LAK on r2SCAN geometries predicts that an O atom (bonded to 2 Ga and 1 Zn; 3.78 Å from the defect) at interstitial H (charge -1; as H on metal; nearest metals In at 1.9 Å, In at 2.1 Å, Ga at 2.8 Å, In at 3.0 Å and Ga at 3.0 Å) in amorphous indium gallium zinc oxide with an atomic ratio of In:Ga:Zn = 1:4:1 (remark: such values missed their lab check; a learned potential made the glass; usually not the lowest form at this charge) has a quadrupole coupling C_Q of ¹⁷O of 3.72 MHz. HSE06 on r2SCAN geometries predicts that an O atom (bonded to 2 Ga and 1 Zn; 3.82 Å from the defect) at an O vacancy holding one H (charge -1; as H on metal; the missing O was bonded to 3 Ga; nearest metals Ga at 1.7 Å, Ga at 1.8 Å, Ga at 2.2 Å, Zn at 2.9 Å and Ga at 3.1 Å) in non-crystalline Ga-Zn oxide of metal composition Ga:Zn = 2:1 (remark: such values missed their lab check; a learned potential made the glass; metals trap two of the electrons) has a quadrupole coupling C_Q of ¹⁷O of 5.45 MHz. LAK on r2SCAN geometries predicts that an O atom (bonded to 1 In and 2 Ga; to 2 In and 2 Ga without the defect; 2.50 Å from the defect) at an O vacancy holding one H (charge -1; as H on metal; the missing O was bonded to 2 In and 1 Ga; nearest metals Ga at 1.5 Å, In at 2.0 Å, In at 2.6 Å, In at 3.2 Å and Ga at 3.2 Å) in amorphous In-Ga oxide (In:Ga = 2:1) (remark: such values missed their lab check; a learned potential made the glass; it may ionize in a larger cell; metals trap two of the electrons, and in HSE06 such forms are almost never as stable as charge +1; the sign means little, as η is near 1) has a quadrupole coupling C_Q of ¹⁷O of 3.72 MHz. HSE06 on r2SCAN geometries predicts that an O atom (bonded to 2 In and 2 Zn; 2.72 Å from the defect) at interstitial H (charge +1; as a hydroxyl; nearest metals Zn at 2.5 Å, In at 2.6 Å, Zn at 2.6 Å, Zn at 2.6 Å and In at 3.0 Å) in non-crystalline In-Zn oxide of metal composition In:Zn = 1:2 (remark: such values missed their lab check; a learned potential made the glass; includes a lasting rearrangement of the glass) has a quadrupole coupling C_Q of ¹⁷O of -1.95 MHz. HSE06 on r2SCAN geometries gives an O atom (bonded to 1 In and 2 Ga; 3.00 Å from the defect) at an O vacancy holding one H (charge +1; as H on metal; the missing O was bonded to 1 In and 2 Ga; nearest metals Ga at 1.9 Å, In at 2.2 Å, Ga at 2.3 Å, Ga at 3.1 Å and Ga at 3.7 Å) in amorphous In-Ga oxide (In:Ga = 1:2) (remark: such values missed their lab check; a learned potential made the glass) a quadrupole coupling C_Q of ¹⁷O of 6.09 MHz. r²SCAN predicts that an O atom (of a hydroxyl; neighbours Ga at 1.86 Å (which has 4 O), In at 2.19 Å (6 O); H at 0.995 Å; 1.0 Å from the defect) at interstitial H (charge +1; as a hydroxyl; nearest metals Ga at 2.5 Å, In at 2.7 Å, Zn at 2.8 Å, Ga at 3.1 Å and In at 3.1 Å) in amorphous indium gallium zinc oxide with an atomic ratio of In:Ga:Zn = 3:2:1 (remark: such values missed their lab check; a learned potential made the glass; includes a lasting rearrangement of the glass; the sign means little, as η is near 1) has a quadrupole coupling C_Q of ¹⁷O of 5.85 MHz and a field-gradient asymmetry η of 0.83. r²SCAN gives an O atom (bonded to 1 In and 2 Ga; to 1 In and 3 Ga without the defect; 2.66 Å from the defect) at an O vacancy holding one H (charge -1; as H on metal; the missing O was bonded to 3 Ga; nearest metals Ga at 2.0 Å, Ga at 2.2 Å, Ga at 2.2 Å, Ga at 3.4 Å and In at 3.5 Å) in amorphous In-Ga oxide (In:Ga = 1:5) (remark: such values missed their lab check; a learned potential made the glass; it may ionize in a larger cell; metals trap two of the electrons, and in HSE06 such forms are almost never as stable as charge +1) a quadrupole coupling C_Q of ¹⁷O of 6.19 MHz and a field-gradient asymmetry η of 0.42. r²SCAN predicts that an O atom (bonded to 2 In and 1 Zn; 3.61 Å from the defect) at an O vacancy holding one H (charge -1; as H on metal; the missing O was bonded to 1 In and 2 Zn; nearest metals Zn at 1.7 Å, In at 1.9 Å, Zn at 2.0 Å, Zn at 3.1 Å and Zn at 3.4 Å) in non-crystalline In-Zn oxide of metal composition In:Zn = 1:1 (remark: such values missed their lab check; a learned potential made the glass; it may ionize in a larger cell; metals trap two of the electrons, and in HSE06 such forms are almost never as stable as charge +1) has a quadrupole coupling C_Q of ¹⁷O of 3.66 MHz and a field-gradient asymmetry η of 0.34.